| crystal | symmetry | system | method | remark | result |
|---|---|---|---|---|---|
| the reaction CH2NH2* → CH2NH* + H* on Pt(111) | - | - | rev-vdW-DF2 | - | TS N···H distance (bond cleavage) 1.69 Å; absolute value of the transition-state imaginary frequency, frozen slab 626 cm^-1; net atomic Bader charges summed over the adsorbate in the transition state 0.04 e; ΔZPE‡ (forward) -0.22 eV |
| clean InN(10-10) | - | reaction N2H4(g) → N2H3* + H* (dissociative adsorption; N2H3 goes to the In atom and H to the N atom) at two top atoms that face each other across a trough (bare In and bare N), 1.61 nm² cell | r2SCAN+rVV10 | not checked against measurements | adsorption energy of the reactant before it reacts (negative values mean binding) -1.92 eV; E(product) − E(separated reactants) -2.45 eV |
| an extra Ni atom in amorphous Hf2Si2O5N2 | - | charge 0, mean over cells' lowest sites | PBEsol on r2SCAN geometries | not checked against measurements; a learned potential made the glass | solution energy with bulk nickel as the reference state 0.97 eV; solution energy referenced to the isolated Ni atom -4.49 eV |
| V_O + H, one H captured by an O vacancy, in amorphous InGaSnZnO (In:Ga:Sn:Zn = 2:1:1:2) | - | - | HISS | a learned potential made the glass; not checked against measurements | standard deviation over vacancy sites of the energy change per H on trapping H from H2 gas, charge 0 for the empty and +1 for the filled vacancy, Fermi level at the conduction band minimum (CBM) 0.35 eV; standard deviation over vacancy sites of the energy change per H on trapping H from H2 gas, charge +2 for the empty and +1 for the filled vacancy, Fermi level at the conduction band minimum (CBM) 0.60 eV |
| monoclinic HfO2 | P21/c | vacancy of O next to a vacancy of O, on the O site with 4 Hf neighbours at a mean 2.20 Å and the O site with 4 Hf neighbours at a mean 2.20 Å, net spin 1 μB at charge -1 and 0 μB at charge -2 | HISS | the spin is unsure; such barriers missed their lab check, and real ones can be far lower | ΔE_b for electron capture, q = -1 (classical, from potential energy curves along the configuration coordinate) 0.01 eV; electron capture barrier from Marcus theory (initial charge state -1) 0.01 eV |
| InGaZnO4 (R3m) with Ta on 6.25% of the Zn sites (7.7×10²⁰ cm⁻³) | - | crystal with Ga and Zn in separate layers, periodic array of neutral dopants, at the undoped r2SCAN lattice, site symmetry m, no spin-orbit coupling | TASK on r2SCAN geometries | not checked against measurements | Fermi level referenced to the CBM in the charged, jellium-compensated undoped cell with as many conduction electrons 1.669 eV |
| ordered Hf0.5Zr0.5O2 | Pc, monoclinic | Zn substitutional on Hf (Zn_Hf), spin state with total moment 0 μB for defect charge 0 and 1 μB for defect charge -1 | DD-r2SCAN | a lower electronic state was found; one charge is never the lowest (negative U); such values missed their lab check | Franck–Condon shift d_FC in charge state 0, from the geometry of charge state -1 2.87 eV; Franck–Condon shift d_FC in charge state -1, from the geometry of charge state 0 4.33 eV |
| HfSiO4 | I41/amd | Ru on Si's site | r2SCAN meta-GGA | - | d_min(Ru–O), q = +3 1.72 Å; ruthenium displacement from the lattice site in the +3 charge state 0.20 Å; d_min(Ru–O), q = +2 1.76 Å; ruthenium displacement from the lattice site in the +2 charge state 0.00 Å; d_min(Ru–O), q = -1 1.89 Å; ruthenium displacement from the lattice site in the -1 charge state 0.01 Å |
| transition state for formation of Mo(CH2CHCH2)3(SiH3) and SiH3CH2CHCH2 from Mo(CH2CHCH2)4 and Si2H6 by homogeneous vapor-phase silylation | - | reaction path with spin multiplicity 1 | ωB97X-D3(BJ) | - | breaking molybdenum–carbon bond distance 2.56 Å; Mayer bond order for the Mo-C bond being cleaved 0.41; Si···Si distance (breaking bond) 2.78 Å; Mayer bond order for the silicon–silicon bond being cleaved 0.22; d(Mo–Si) of the forming bond 2.66 Å; Mayer bond order of the forming Mo-Si bond 0.68 |
| surface-hydroxylated m-ZrO2(001) having 7.5 bridging hydroxyls (OH) per nm² and then taking up 3.7 HF/nm² | - | 1.07 nm² supercell | r2SCAN+rVV10 | - | initial mean Bader charge of surface O later bonded to 1 added H -1.25 e; average Bader charge on surface O atoms with 1 added H, after surface modification -1.27 e; mean interatomic distance, prior to modification, along the O–Zr back bonds that stay intact, for surface O binding 1 added H 1.991 Å; avg. O-Zr back bond length, modified surface, intact bonds, surface O with 1 added H 2.145 Å |
| H-terminated Si(110) surface, one H atop each top Si atom, after I substitution of 7.2 H nm⁻² | - | removal of one surface atom as SiI4(g), 1.25 nm² supercell | RPBE//r2SCAN+rVV10 | not checked against measurements; a rebuilt layer, which a real surface needn't reach; an upper bound | ΔE_rem (minimum over sites found, any ligands supplied by the surface) 2.27 eV |
| ZnO:V (P6₃mc) with [V] = 5.9×10²⁰ cm⁻³ (1.39% of Zn sites) | - | non-SOC calculation, ordered array of neutral impurities, host at its undoped r2SCAN lattice constants | LAK on r2SCAN geometries | the same calculation in HSE06 missed its lab check | increase in the optical gap ΔE_g,opt (undoped host, rigid bands, equal electron density) 0.923 eV; electron optical mass (pristine host, rigid-band model, same carrier concentration) 0.398 mₑ; bare plasma energy for the same number of electrons in the rigid bands of the undoped host 1.43 eV |
| perovskite BaTiO3 with 1 K for Ba and 1 Ta for Ti in 8 formula units | - | one quasi-random cell, stress-free | DFT-LDA | not checked against measurements | energy with respect to 0.875 BaTiO3 + 0.125 KTaO3 in their perovskite phases 29.0 meV per formula unit |
| aqueous oxidation of the Si-Ge bond of Si(OH)-Ge at a corner of a ten-atom cage cut from silicon and capped with H, as on a (111) face, with Si elsewhere (a cluster model of SiGe) by H2O2 | - | 3 additional explicit water molecules, 1 M etchant, stepwise oxidation | ωB97M-V/SMD//B3LYP-D4 | this method missed its lab check | electronic energy ΔE of the product complex referenced to the free reactants -475.6 kJ mol⁻¹ |
| clean Ru(0001) | - | C atom (bonded to N and 3 C; one of 2 alike) of intact adsorbed W(NtBu)2(NMe2)2, surface concentration Γ = 0.63 nm⁻² | r2SCAN ΔSCF on r2SCAN+rVV10 geometries | not checked against measurements; partly dissociated, with a bond stretched by over 18%; at best metastable, as a reacted form is lower | core-level C 1s binding-energy shift (relative to C bonded to N and 3 C in gaseous W(NtBu)2(NMe2)2, after adding the adsorbate-free surface's work function) -0.27 eV; initial-state part of the C 1s shift (relative to C bonded to N and 3 C in gaseous W(NtBu)2(NMe2)2, after adding the adsorbate-free surface's work function) 1.65 eV; final-state (screening) part of the C 1s shift (relative to C bonded to N and 3 C in gaseous W(NtBu)2(NMe2)2, after adding the adsorbate-free surface's work function) -1.92 eV |
| 2H-WSe2 | P63/mmc, hexagonal | interstitial H (H_i), spin state with total moment 0 μB for defect charge +1 and 1 μB for defect charge 0 | r2SCAN meta-GGA | from an extrapolated curve; such values missed their lab check | Franck–Condon shift d_FC in charge state 0, from the geometry of charge state +1 0.05 eV; Huang-Rhys parameter for charge state 0, from the relaxed geometry of charge state +1 6.2 |
| β-Si3N4 | - | C–vacancy complex (C_N–Vac_N), 3-fold Si-coordinated N site (mean distance 1.74 Å) and 3-fold Si-coordinated N site (mean distance 1.74 Å), total magnetic moment 1 μB for q = -1 and 0 μB for q = -2, metastable configuration for q = -1 | r2SCAN meta-GGA | the pair isn't bound at some charges; this method missed its lab check | (−/2−) double acceptor level above the valence band 2.99 eV; (−/2−) double acceptor level below the conduction band 2.00 eV |
| PdSi | Pnma | free-standing 0.64 nm diameter [100] nanowire, 12 atoms per repeat, as Pd6Si6 | PBEsol on rescaled r2SCAN geometries | not checked against measurements | excess energy with respect to bulk at 0 K 0.905 eV per atom; (E − E_bulk)/A at 0 K (A the nominal surface area) 1.58 J/m^2 |
| amorphous In-Ga mixed oxide with a molar In-to-Ga ratio of 1:5 | - | Ga atom (neighbours O at 1.89, 1.92, 1.97, 1.99 and 2.25 Å; nearest metal Ga at 2.76 Å; 1.4 Å from the defect) at an O vacancy with one H 3.3 Å away (charge 0; as H on metal; the missing O was bonded to 3 Ga; the metals nearest to the vacant site are Ga at 1.4 Å, Ga at 1.8 Å, Ga at 2.2 Å, Ga at 3.2 Å and Ga at 3.6 Å) | r2SCAN meta-GGA | not checked against measurements; a learned potential made the glass; this method's Ga and In couplings were 30 to 70% too small in two measured radicals; the isotropic part lacks core polarization; this form is never the stable one in HSE06 | Fermi contact term of the ⁶⁹Ga nucleus 415 MHz; smallest-magnitude principal component of the ⁶⁹Ga HFC tensor 383 MHz; intermediate-magnitude principal value of the ⁶⁹Ga hyperfine tensor 387 MHz; ⁶⁹Ga hyperfine coupling A_zz (largest-magnitude principal value) 475 MHz |
| clean (100) surface of MgO | - | surface O atom (bonded to 4 Mg, and to W of the adsorbate; 0.5 Å above the adsorbate-free surface's top heavy atom) beside intact adsorbed W(NtBu)2(NMe2)2, surface concentration Γ = 0.57 nm⁻² | r2SCAN+rVV10 | - | minimum O–Mg bond length 2.18 Å; longest O-Mg bond distance 2.31 Å; interatomic distance of the O-W bond (substrate to adsorbate) 2.12 Å |
| oxygen vacancy (V_O) in the vicinity of the GeO2/Ge(001) interface | - | 2.7 Å into the amorphous GeO2 from interface 1, site bonded to 2 Ge, E_F at the VBM of Ge, vs. O2 molecules | HISS | one site in one model; includes a wider rearrangement of the stack; its rebonding leaves an atom further out short of a bond; not converged with the cell's size; not checked against measurements | E_f (q = -2) 5.55 eV |
| adsorbate-free InAs(110) | - | reaction Ga (adatom) + In (top layer) → Ga (top layer) + In (adatom) (incorporation of an adatom), 1.57 nm² supercell | HSE06-D3(BJ)//r2SCAN+rVV10 | not checked against measurements | reaction energy for incorporation (negative = exothermic) -0.40 eV |
| gas-phase ligand exchange between Mo(C2H5)Cl3 and Zn(C2H5)2 to form Mo(C2H5)2Cl2 and Zn(C2H5)Cl | - | - | ωB97M-V//ωB97X-D3(BJ) | not checked against measurements | enthalpy of activation at 298 K (triplet pathway, from separated reactants) -6.1 kJ mol⁻¹ |
| gas-phase proton-transfer reaction HfI4 + HBr → HfBrI3 + HI | - | - | r2SCAN-D4//ωB97X-D3(BJ) | the same calculation in ωB97M-V missed its lab check on activation energies | enthalpy of the singlet transition state relative to the separated reactants at 298 K 11.2 kJ mol⁻¹ |
| 4H-SiC | P63mc | Al on Si's site next to a vacancy of C, on the hexagonal site of C and the quasi-cubic site of Si, net spin 1 μB at charge 0 and 0 μB at charge -1 | HSE06 hybrid DFT | the spin is unsure; such values missed their lab check | luminescence band width at 0 K for capture of a hole by the defect with charge -1 0.41 eV |
| reaction Si3H8* → SiH3SiH2* + SiH3* on Ni-terminated δ-Ni2Si(100) (axes b < a < c) precovered with 5.7 Cl per nm² | - | supercell area of 1.05 nm² | harmonic transition-state theory on rev-vdW-DF2 | this method missed its lab check on clean surfaces' barriers; only an estimate, as no saddle converged | log10(s_r) at 300 °C, with s_r the reactive sticking coefficient without blocking by the layer -0.1 |
| cyclo[CH(SiI2)CHCHCHCH] on Sc/Si-terminated (010)-oriented ScSi (axes chosen so that c < a < b) | - | - | rev-vdW-DF2 | this method missed its lab check; some starts fell apart, so it may be short-lived | E_f (vs. HI(g), SiH4(g), CH4(g), H2(g)) 1.60 eV |
| gaseous Al(MeCp) | - | name: (methylcyclopentadienyl)aluminium | binary-encounter-Bethe (BEB) theory on G0W0 levels//ωB97X-D3(BJ) | this method missed its lab check | maximum total ionisation cross section by electron impact 18.6 Å² |
| amorphous InGaZnO_x (In/Ga/Zn molar ratio 2/1/2) | - | O atom (bonded to 2 In and 1 Ga; 2.75 Å from the defect) at an O vacancy with one H 3.5 Å away (charge -1; as H on metal; the missing O was bonded to 2 In and 1 Zn; the metals nearest to the vacant site are In at 1.6 Å, Zn at 1.7 Å, Zn at 1.8 Å, In at 3.6 Å and Zn at 4.0 Å) | r2SCAN meta-GGA | not checked against measurements; a learned potential made the glass; metals trap two of the electrons, and in HSE06 such forms are almost never as stable as charge +1; without the cell's charged background, about 0.2 eV higher per unit of positive charge; with the core hole its sign may differ | initial-state O 1s core-level binding energy shift relative to the O average in the defect-free film 0.23 eV; initial-state O 1s core-level shift (CLS) from the same atom's binding energy in the pristine structure -0.18 eV |
| ζ-Nb2O5 | - | Cu substitutional on Nb (Cu_Nb) | DD-RSH-CAM | - | d_min(Cu–O), q = +3 1.92 Å; copper displacement from the lattice site in the +3 charge state 0.43 Å; d_min(Cu–O), q = +1 1.87 Å; copper displacement from the lattice site in the +1 charge state 0.53 Å; d_min(Cu–O), q = 0 1.94 Å; copper displacement from the lattice site in the 0 charge state 0.37 Å |
| reactant complex of the gas-phase ligand exchange Rh(acac)(cod) + AlH(CH3)2 → RhH(cod) + Al(acac)(CH3)2 | - | singlet; acac: acetylacetonate, cod: 1,5-cyclooctadiene | ωB97X-D3(BJ) | - | r_Rh–O (bond cleaved in the reaction) 2.09 Å; Mayer bond order for the rhodium–oxygen bond that undergoes cleavage in the reaction 0.51; r_Al–H (bond cleaved in the reaction) 1.62 Å; Mayer bond order for the aluminum–hydrogen bond that undergoes cleavage in the reaction 0.91; distance between the Rh and H atoms that become bonded in the reaction 4.43 Å; MBO of the Rh–H bond that forms in the reaction 0.00 |
| amorphous Ga-Zn oxide (Ga:Zn = 1:5) | - | Ga atom (bonded to 4 O; 2.49 Å from the defect) at an O vacancy (charge +2; the missing O was bonded to 1 Ga and 3 Zn; nearest metals Zn at 1.8 Å, Zn at 2.1 Å, Zn at 2.3 Å, Ga at 2.5 Å and Zn at 3.2 Å) | HSE06 on r2SCAN geometries | such values missed their lab check; a learned potential made the glass | NQCC C_Q for Ga-71 18.8 MHz |